DFT results

CaNiSi (space group Pnma) by r2SCAN, from the optical spectrum → Drude plasma energy ħω_p 3.64 eV
RuB (space group P-6m2) by r2SCAN, from the optical spectrum → Drude plasma energy ħω_p 5.98 eV
In2NbS2 (space group R3m), wavelength: 633, thickness: 10 by r2SCAN, from the optical spectrum → Drude plasma energy ħω_p 4.98 eV
LiLu2Pd3 (space group P4/mmm), wavelength: 633, thickness: 10 by PBEsol, from the optical spectrum → Drude plasma energy ħω_p 5.09 eV